Computed values

compound  symmetry  system  functional  remark  result
V$_{4}$CrFe$_{3}$  P4/mmm  neutral Va$_{Fe}$ center (8-fold site), cell size N$_{atoms}$ = 32  DFT (LDA)  doubtful  net spin moment of the cell 0.974 μB
beta-KP2SbSe6  P21  neutral P vacancy (site 2 of 2), 40-atom cell  DFT-r2SCAN  -  net spin moment of the cell 1 μB; largest spin moment on one atom 0.391 μB
Ga$_{4}$AlSb$_{5}$  Cm  neutral v$_{Ga}$ center (site 3 of 4), cell size N$_{atoms}$ = 30  DFT (LDA)  -  net spin moment of the cell 0.948 μB; largest spin moment on one atom 0.081 μB
wurtzite-stannite Cu$_{2}$CdGeS$_{4}$  Pmn2$_{1}$  Br$_{S}$ center (site 2 of 3), sublattice concentration 1/16  optPBE-vdW  -  net spin moment of the cell 0.926 μB; largest spin moment on one atom 0.191 μB
Ba$_{4}$Sr$_{2}$O$_{5}$N  C2/c  distant dopant pair  DFT-PBEsol  -  net spin moment of the cell 2 μB; largest spin moment on one atom 0.771 μB; interaction energy of the pair (negative for attraction) -0.076 eV
MgSnP2O8  C2/m  Si substituting for P, 1 in 6  DFT-r2SCAN  -  net spin moment of the cell 1 μB; largest spin moment on one atom 0.609 μB
RbSnBi  P63mc  Ga substituting for Sn, 1 in 8  DFT-r2SCAN  doubtful: the moment doesn't fit the electron count, so bands are partly filled on this k-mesh  net spin moment of the cell 0.778 μB; largest spin moment on one atom 0.147 μB
AuAlS$_{2}$  P2/c  neutral v$_{Al}$ center, cell size N$_{atoms}$ = 32  DFT-r2SCAN  doubtful: the moment doesn't fit the electron count, so bands are partly filled on this k-mesh  net spin moment of the cell 1.744 μB; largest spin moment on one atom 0.305 μB
stannite-type Cu$_{2}$ZnSnS$_{4}$  -  Mn$_{Cu}$ center, doped with 12.5% manganese  DFT-r2SCAN  doubtful: the moment doesn't fit the electron count, so bands are partly filled on this k-mesh  net spin moment of the cell 4.667 μB; largest spin moment on one atom 4.273 μB
rhombohedral PtPbNi2O6  #146  neutral V_{Ni} (site 2 of 2), supercell of 40 atoms  HISS  -  net spin moment of the cell 0.250 μB; largest spin moment on one atom 1.729 μB
MgGaAlO$_{4}$  C2/m  neutral v$_{Ga}$ center, cell size N$_{atoms}$ = 42  TASK  -  net spin moment of the cell 3 μB; largest spin moment on one atom 0.580 μB
Ga2Al3N2P3  P1  neutral Ga vacancy (next to 3 N and 1 P), 30-atom cell  WC  doubtful: the moment doesn't fit the electron count, so bands are partly filled on this k-mesh  net spin moment of the cell 1.627 μB; largest spin moment on one atom 0.422 μB
Zn$_{4}$Se$_{3}$Te  Amm2  neutral Zn$_{Te}$ center, cell size N$_{atoms}$ = 32  DFT-r2SCAN  -  net spin moment of the cell 2 μB; largest spin moment on one atom 0.230 μB
CaPS3  P21/c  Sb substituting for S (site 2 of 3), 1 in 24  MS2  -  net spin moment of the cell 1 μB
Ge$_{3}$N$_{4}$  I4$_{1}$/amd  Zn$_{Ge}$ center (4-fold site), sublattice concentration 1/12  BLYP  doubtful: the moment doesn't fit the electron count, so bands are partly filled on this k-mesh  net spin moment of the cell 0.886 μB; largest spin moment on one atom 0.112 μB
fcc Pd  -  Re$_{Pd}$ center, doped with 12.5% rhenium  PBEsol+SOC  doubtful  net spin moment of the cell 0.450 μB